DFT results

With BLYP+U, we obtain for substitutional cadmium on the gallium site (Cd(Ga)) (3-fold site) in Ga2CS (Cm, #8) (biaxially strained by +3.6% in the ordered crystal's own (10-10) plane, 1 out of 16) (remark: doubtful: the moment doesn't fit the electron count, so bands are partly filled on this k-mesh) a net spin magnetisation per cell of 0.777 μ_B and a maximum local spin moment of 0.117 μ_B.
Calculations on substitutional arsenic on the sulfur site (As(S)) in a sheet of zirconium disulfide (12.5% As-doped, at an in-plane biaxial strain of +1%) with revPBE (remark: doubtful: the moment doesn't fit the electron count, so bands are partly filled on this k-mesh) yield a net spin magnetisation per cell of 0.750 μ_B and a maximum local spin moment of 0.163 μ_B.
With PBE+D3(BJ), we obtain for substitutional nitrogen on the oxygen site (N(O)) (site 2 of 3) in theta-alumina (on 1 of 18 sublattice sites) a net spin magnetisation per cell of 1 μ_B and a maximum local spin moment of 0.552 μ_B.
With HSE06, we obtain for substitutional barium on the sodium site (Ba(Na)) in sodium hydride (I4/mmm, #139) (biaxial ε_∥ = +1% on (001), doping level 1/16) (remark: doubtful) a net spin magnetisation per cell of 0.250 μ_B and a maximum local spin moment of 0.054 μ_B.
With r²SCAN, we obtain for a neutral vacant germanium site (Va(Ge)) (site 4 of 4) in SnSi2Ge3 (Cm, #8) (36-atom supercell) (remark: doubtful) a net spin magnetisation per cell of 0.250 μ_B and a maximum local spin moment of 0.058 μ_B.
With PBE+D3(BJ), we obtain for substitutional cadmium on the indium site (Cd(In)) in a sheet of InGaSe2 (25% Cd substitution) (remark: doubtful: the moment doesn't fit the electron count, so bands are partly filled on this k-mesh) a net spin magnetisation per cell of 0.875 μ_B and a maximum local spin moment of 0.072 μ_B.
Calculations on Ag substituting for Cd (site 5 of 7) in Cd7ZnSe8 (P3m1) (1 in 21) with PBEsol (remark: doubtful) yield a net spin magnetisation per cell of 0.398 μ_B and a maximum local spin moment of 0.056 μ_B.
Calculations on Sb substituting for Se in AgTlSe (Pnma) (1 in 8) with PBE (remark: doubtful) yield a net spin magnetisation per cell of 0.283 μ_B and a maximum local spin moment of 0.046 μ_B.
With revPBE+D3(BJ), we obtain for substitutional silver on the zinc site (Ag(Zn)) (site 5 of 5) in MgZn5O6 (Cm, #8) (on 1 of 15 sublattice sites) a net spin magnetisation per cell of 1 μ_B and a maximum local spin moment of 0.279 μ_B.
With TPSS, we obtain for a neutral Al vacancy in Al4As3P (P-43m) (32-atom cell) (remark: doubtful: the moment doesn't fit the electron count, so bands are partly filled on this k-mesh) a net spin magnetisation per cell of 1.914 μ_B and a maximum local spin moment of 0.219 μ_B.
Calculations on substitutional bismuth on the germanium site (Bi(Ge)) in GeSi5 (P-3m1, #164) (on 1 of 8 sublattice sites) with r²SCAN (remark: doubtful: the moment doesn't fit the electron count, so bands are partly filled on this k-mesh) yield a net spin magnetisation per cell of 0.582 μ_B and a maximum local spin moment of 0.013 μ_B.
With WC, we obtain for a neutral vacant chromium site (Va(Cr)) in O3-type sodium chromium disulfide (28-atom supercell) a net spin magnetisation per cell of 15 μ_B and a maximum local spin moment of 2.845 μ_B.